- decomposition of adsorbed SiH2(CH3)2 to adsorbed SiH2CH3 and adsorbed CH3 on the W(110) surface: harmonic transition-state theory on r2SCAN+rVV10//rev-vdW-DF2 (remark: the same calculation in rev-vdW-DF2 missed its lab check on barriers; it probably has a faster way to split) decadic logarithm of the forward rate coefficient in s⁻¹ at 200 °C 8.5, decadic logarithm of the forward rate coefficient in s⁻¹ at 300 °C 9.3, decadic logarithm of the forward rate coefficient in s⁻¹ at 400 °C 9.9, 300 °C reverse rate constant per site at unit coverages, log10(k/s⁻¹) 2.6, common logarithm of the reaction probability per molecule striking the surface from the gas at 300 °C 0.0
- the reaction SiH4* → SiH3* + H* on Ru/Si-terminated CsCl-type RuSi(110) precovered with 6.2 CO per nm², 0.97 nm² cell: harmonic transition-state theory on r2SCAN+rVV10//rev-vdW-DF2 (remark: the same calculation in rev-vdW-DF2 missed its lab check on clean surfaces' barriers; it may split as it lands) decadic logarithm of the forward rate coefficient in s⁻¹ at 200 °C 5.9, decadic logarithm of the forward rate coefficient in s⁻¹ at 300 °C 7.2, decadic logarithm of the forward rate coefficient in s⁻¹ at 400 °C 8.1
- the reaction HCOOH* → CHOH* + O* on Ir(211) precovered with 1.6 hfac per nm², 1.82 nm² cell, hfac: hexafluoroacetylacetonate: harmonic transition-state theory on rev-vdW-DF2 (remark: this method missed its lab check on clean surfaces' barriers) decadic logarithm of the forward rate coefficient in s⁻¹ at 200 °C 1.9, decadic logarithm of the forward rate coefficient in s⁻¹ at 300 °C 3.7, decadic logarithm of the forward rate coefficient in s⁻¹ at 400 °C 5.0, 300 °C reverse rate constant per site at unit coverages, log10(k/s⁻¹) 2.9
- dissociation of adsorbed MoO2Cl2 into adsorbed MoOCl2 and O on Si-precovered Mo(321) (5.4 Si atoms per nm²), cell cross-section 1.11 nm^2: harmonic transition-state theory on rev-vdW-DF2 (remark: this method missed its lab check on clean surfaces' barriers; it may split as it lands; may be too fast, as any rise to the separated fragments isn't counted) decadic logarithm of the forward rate coefficient in s⁻¹ at 200 °C 9.0, decadic logarithm of the forward rate coefficient in s⁻¹ at 300 °C 9.6, decadic logarithm of the forward rate coefficient in s⁻¹ at 400 °C 10.0
- *CH3CHCH2N(CH3)CH3 → *CH3CHCH2 + *N(CH3)2 on the Al-terminated (10-11) facet of Ni2Al3: harmonic transition-state theory on rev-vdW-DF2 (remark: this method missed its lab check on barriers) decadic logarithm of the forward rate coefficient in s⁻¹ at 200 °C 3.1, decadic logarithm of the forward rate coefficient in s⁻¹ at 300 °C 5.2, decadic logarithm of the forward rate coefficient in s⁻¹ at 400 °C 6.7, 300 °C reverse rate constant per site at unit coverages, log10(k/s⁻¹) -4.4
- the reaction HfH(NH2)Cl2* → HfHCl2* + NH2* on Hf/N-terminated HfN(100): harmonic transition-state theory on optB88-vdW//rev-vdW-DF2 (remark: the same calculation in rev-vdW-DF2 missed its lab check on barriers) decadic logarithm of the forward rate coefficient in s⁻¹ at 200 °C -3.3, decadic logarithm of the forward rate coefficient in s⁻¹ at 300 °C -0.5, decadic logarithm of the forward rate coefficient in s⁻¹ at 400 °C 1.5, 300 °C reverse rate constant per site at unit coverages, log10(k/s⁻¹) 9.9
- reaction AlH(CH3)2* → AlH(CH3)* + CH3* on Al-terminated γ-TiAl(110) precovered with 3.7 CH3CH(CH3)O per nm², cell cross-section 1.37 nm^2: harmonic transition-state theory on rev-vdW-DF2 (remark: this method missed its lab check on clean surfaces' barriers; an adsorbed state may be short-lived; the layer rearranges into a higher form than its reference, and a lower one may exist; the search may have missed a lower arrangement of the layer; the barrier may be far too high, as the top wasn't joined to the reactant; no saddle, as the path falls straight to the products; further bonds break past the saddle) decadic logarithm of the forward rate coefficient in s⁻¹ at 200 °C 4.4, decadic logarithm of the forward rate coefficient in s⁻¹ at 300 °C 5.8, decadic logarithm of the forward rate coefficient in s⁻¹ at 400 °C 6.8
- SiH3N(CH3)2* dissociation to SiH2N(CH3)2* + H* on the (111) face of Si-terminated CoSi2 carrying 6.3 CH2CHCH2 per nm², cell cross-section 1.12 nm^2: harmonic transition-state theory on r2SCAN+rVV10//rev-vdW-DF2 (remark: the same calculation in rev-vdW-DF2 missed its lab check on clean surfaces' barriers; the surface itself rearranges; the search may have missed a lower arrangement of the layer; no saddle, and the path may rise further; may be too fast, as any rise to the separated fragments isn't counted) decadic logarithm of the forward rate coefficient in s⁻¹ at 200 °C -9.8, decadic logarithm of the forward rate coefficient in s⁻¹ at 300 °C -6.2, decadic logarithm of the forward rate coefficient in s⁻¹ at 400 °C -3.7, log10 of the reactive sticking probability at 300 °C, assuming no blocking by the layer -19.4
- dissociation of adsorbed HCHO into adsorbed HCO and H on F-precovered Rh(111) (11.9 F atoms per nm²), cell cross-section 1.01 nm^2: harmonic transition-state theory on r2SCAN+rVV10//rev-vdW-DF2 (remark: the same calculation in rev-vdW-DF2 missed its lab check on clean surfaces' barriers; the barrier may be too high, as the path starts above the reactants' lowest state; only an estimate, as no saddle converged; the slab's lower magnetic state isn't used) decadic logarithm of the forward rate coefficient in s⁻¹ at 200 °C 0.9, decadic logarithm of the forward rate coefficient in s⁻¹ at 300 °C 3.1, decadic logarithm of the forward rate coefficient in s⁻¹ at 400 °C 4.6
- reaction Hhfac* → hfac* + H* on Al/Cu-terminated θ-CuAl2(101), Hhfac: hexafluoroacetylacetone (enol), hfac: hexafluoroacetylacetonate: harmonic transition-state theory on r2SCAN+rVV10//rev-vdW-DF2 (remark: the same calculation in rev-vdW-DF2 missed its lab check on barriers; the surface itself rearranges) decadic logarithm of the forward rate coefficient in s⁻¹ at 200 °C 3.2, decadic logarithm of the forward rate coefficient in s⁻¹ at 300 °C 4.8, decadic logarithm of the forward rate coefficient in s⁻¹ at 400 °C 6.0, 300 °C reverse rate constant per site at unit coverages, log10(k/s⁻¹) -0.7, common logarithm of the reaction probability per molecule striking the surface from the gas at 300 °C 0.0
- reaction NiCp2* → Ni(Cp)* + (Cp)* on Ni/Si-terminated NiSi(111) precovered with 2.6 N(CH3)2 per nm², cell cross-section 1.54 nm^2: harmonic transition-state theory on RPBE//rev-vdW-DF2 (remark: only an estimate, as no saddle converged; may be too fast, as any rise to the separated fragments isn't counted; the reactant is unbound in this method, so this means little) decadic logarithm of the forward rate coefficient in s⁻¹ at 200 °C -3.1, decadic logarithm of the forward rate coefficient in s⁻¹ at 300 °C -0.3, decadic logarithm of the forward rate coefficient in s⁻¹ at 400 °C 1.7
- the reaction SiH4* → SiH3* + H* on Si-terminated tetragonal MoSi2(112) precovered with 9.7 CO per nm², 1.24 nm² cell: harmonic transition-state theory on optB88-vdW//rev-vdW-DF2 (remark: the same calculation in rev-vdW-DF2 missed its lab check on clean surfaces' barriers; the surface itself rearranges; an adsorbed state may be short-lived; the layer has a lower arrangement that the search missed; may include a further rebuilding of the surface) decadic logarithm of the forward rate coefficient in s⁻¹ at 200 °C -22.4, decadic logarithm of the forward rate coefficient in s⁻¹ at 300 °C -16.5, decadic logarithm of the forward rate coefficient in s⁻¹ at 400 °C -12.3
- cleavage of a bond to H in BH2N(C(CH3)(NCH3))(CH3)* forming BHN(C(CH3)(NCH3))(CH3)* and H* on nickel (111): harmonic transition-state theory on RPBE//rev-vdW-DF2 (remark: a lower, chelated state may have been missed) decadic logarithm of the forward rate coefficient in s⁻¹ at 200 °C 13.0, decadic logarithm of the forward rate coefficient in s⁻¹ at 300 °C 13.1, decadic logarithm of the forward rate coefficient in s⁻¹ at 400 °C 13.1
- reaction TiCp2* → Ti(Cp)* + (Cp)* on Si/Ti-terminated Ti5Si3(0001): harmonic transition-state theory on r2SCAN+rVV10//rev-vdW-DF2 (remark: the same calculation in rev-vdW-DF2 missed its lab check on barriers; run without spin, with rev-vdW-DF2's change with spin added; the program warned about an electronic state) decadic logarithm of the forward rate coefficient in s⁻¹ at 200 °C 4.7, decadic logarithm of the forward rate coefficient in s⁻¹ at 300 °C 6.2, decadic logarithm of the forward rate coefficient in s⁻¹ at 400 °C 7.3, 300 °C reverse rate constant per site at unit coverages, log10(k/s⁻¹) 5.5
- dissociation of adsorbed SiClCH3 into adsorbed CH3 and SiCl on Si/Ti-terminated C54-TiSi2(131) (axis setting a < b < c): harmonic transition-state theory on RPBE//rev-vdW-DF2 decadic logarithm of the forward rate coefficient in s⁻¹ at 200 °C -3.9, decadic logarithm of the forward rate coefficient in s⁻¹ at 300 °C -1.1, decadic logarithm of the forward rate coefficient in s⁻¹ at 400 °C 0.9, 300 °C reverse rate constant per site at unit coverages, log10(k/s⁻¹) 0.3
- decomposition of *CCHCHCHC to *CHCHC and *CHC over ScSi(010) terminated by both Sc and Si (lattice constants c < a < b): harmonic transition-state theory on RPBE//rev-vdW-DF2 (remark: a much lower path may exist) decadic logarithm of the forward rate coefficient in s⁻¹ at 200 °C -3.8, decadic logarithm of the forward rate coefficient in s⁻¹ at 300 °C -0.8, decadic logarithm of the forward rate coefficient in s⁻¹ at 400 °C 1.4, 300 °C reverse rate constant per site at unit coverages, log10(k/s⁻¹) 1.0
- reaction AlBr* → Al* + Br* on Al-terminated D023-ZrAl3(110): harmonic transition-state theory on RPBE//rev-vdW-DF2 decadic logarithm of the forward rate coefficient in s⁻¹ at 200 °C 9.1, decadic logarithm of the forward rate coefficient in s⁻¹ at 300 °C 9.7, decadic logarithm of the forward rate coefficient in s⁻¹ at 400 °C 10.1, 300 °C reverse rate constant per site at unit coverages, log10(k/s⁻¹) 7.0, common logarithm of the reaction probability per molecule striking the surface from the gas at 300 °C 0.0
- splitting of surface-bound HCOOH into surface-bound COOH and H on the ruthenium (10-15) surface already carrying 1.8 ethylcyclopentadienyl ligands per square nanometer, cell cross-section 1.69 nm^2: harmonic transition-state theory on RPBE//rev-vdW-DF2 (remark: an adsorbed state may be short-lived; the saddle is mainly another motion than the bond's breaking) decadic logarithm of the forward rate coefficient in s⁻¹ at 200 °C 12.4, decadic logarithm of the forward rate coefficient in s⁻¹ at 300 °C 12.5, decadic logarithm of the forward rate coefficient in s⁻¹ at 400 °C 12.6
- surface reaction Si2Cl6(a) → SiCl2SiCl3(a) + Cl(a) on the Si termination of TaSi2(10-12) in the presence of 11.8 preadsorbed Si atoms per nm², cell cross-section 1.53 nm^2: harmonic transition-state theory on RPBE//rev-vdW-DF2 (remark: may be too fast, as any rise to the separated fragments isn't counted; the reactant is unbound in this method, so this means little) decadic logarithm of the forward rate coefficient in s⁻¹ at 200 °C 1.0, decadic logarithm of the forward rate coefficient in s⁻¹ at 300 °C 3.0, decadic logarithm of the forward rate coefficient in s⁻¹ at 400 °C 4.3
- reaction Ni(CH2CHCH2)(Cp)* → Ni(CH2CCH2)(Cp)* + H* on Si-terminated NiSi2(111) precovered with 7.8 Cl per nm², cell cross-section 1.15 nm^2: harmonic transition-state theory on RPBE//rev-vdW-DF2 (remark: the surface itself rearranges; the layer rearranges into a higher form than its reference, and a lower one may exist; may be too fast, as any rise to the separated fragments isn't counted) decadic logarithm of the forward rate coefficient in s⁻¹ at 200 °C -32.0, decadic logarithm of the forward rate coefficient in s⁻¹ at 300 °C -24.3, decadic logarithm of the forward rate coefficient in s⁻¹ at 400 °C -19.0, log10 of the reactive sticking probability at 300 °C, assuming no blocking by the layer -41.6
- Al(C2H5)3* → Al(C2H5)2* + C2H5* over RhAl(110) terminated by Al and Rh, PF3 precoverage 3.0 nm⁻², cell cross-section 1.01 nm^2: harmonic transition-state theory on r2SCAN+rVV10//rev-vdW-DF2 (remark: the same calculation in rev-vdW-DF2 missed its lab check on clean surfaces' barriers; a bond is so stretched that an adsorbate may be little more than its pieces; the layer rearranges into a higher form than its reference, and a lower one may exist; an adsorbed state may be short-lived; it may split as it lands; may be too fast, as any rise to the separated fragments isn't counted) decadic logarithm of the forward rate coefficient in s⁻¹ at 200 °C 10.5, decadic logarithm of the forward rate coefficient in s⁻¹ at 300 °C 10.8, decadic logarithm of the forward rate coefficient in s⁻¹ at 400 °C 11.1
- surface decomposition of N(CH3)2* to CH3NCH2* + H* on the Al termination of NiAl(100): harmonic transition-state theory on RPBE//rev-vdW-DF2 (remark: the barrier may be too low, as DFT didn't follow the whole path) decadic logarithm of the forward rate coefficient in s⁻¹ at 200 °C 5.9, decadic logarithm of the forward rate coefficient in s⁻¹ at 300 °C 7.2, decadic logarithm of the forward rate coefficient in s⁻¹ at 400 °C 8.1, 300 °C reverse rate constant per site at unit coverages, log10(k/s⁻¹) 2.8
- the reaction CH3C(C)O* → CH3CO* + C* on Pt(111): harmonic transition-state theory on optB88-vdW//rev-vdW-DF2 (remark: the same calculation in rev-vdW-DF2 missed its lab check on barriers) decadic logarithm of the forward rate coefficient in s⁻¹ at 200 °C 1.6, decadic logarithm of the forward rate coefficient in s⁻¹ at 300 °C 3.5, decadic logarithm of the forward rate coefficient in s⁻¹ at 400 °C 4.9, 300 °C reverse rate constant per site at unit coverages, log10(k/s⁻¹) 4.6
- the reaction Cu(iPr-amd)* → Cu(CH3CH(CH3)NC(CH2)NCH(CH3)CH3)* + H* on Al/Cu-terminated η2-CuAl(001) (axes b < c < a), iPr-amd: N,N'-diisopropylacetamidinate: harmonic transition-state theory on r2SCAN+rVV10//rev-vdW-DF2 (remark: the same calculation in rev-vdW-DF2 missed its lab check on barriers) decadic logarithm of the forward rate coefficient in s⁻¹ at 200 °C 1.6, decadic logarithm of the forward rate coefficient in s⁻¹ at 300 °C 3.6, decadic logarithm of the forward rate coefficient in s⁻¹ at 400 °C 5.0, 300 °C reverse rate constant per site at unit coverages, log10(k/s⁻¹) 5.4, common logarithm of the reaction probability per molecule striking the surface from the gas at 300 °C 0.0